Within HSE06, monoclinic Ag$_{2}$Ga$_{2}$STe$_{3}$ [C2] (external pressure of 3 GPa) is found to have a unit-cell parameter a of 12.80 Å, a unit cell dimension b of 6.208 Å, a lattice parameter c of 6.044 Å, a theoretical density of 5.958 g/cm3, a ⟨d$_{NN}$⟩ of 2.459 Å and a d$_{min}$(Ga–first shell) of 2.298 Å.